First-principles data

Crystal	Space group	System	Method	Remark	Result
C3 Co1 N3 Sr3	P63/m	(0001) surface plane, thickness t = 10.7 Å	N12-SX	doubtful: it includes the strain energy of another functional's geometry	surface energy 0.64 J/m²
WCrB2	I41md	(110) surface, 4.3 Å film	HISS	-	density of states within about 0.4 eV of the Fermi level 0.313 states/eV per atom
intermetallic NiCuZnAl	P4mm	neutral Cu vacancy (V_{Cu}), pure-element reservoirs, 32-atom supercell	r²SCAN	-	defect formation energy 0.57 eV
Li2Cu2In8As3PS8	Pm	-	PET-OMat-S (machine-learned potential)	-	energy of formation -0.54 eV per atom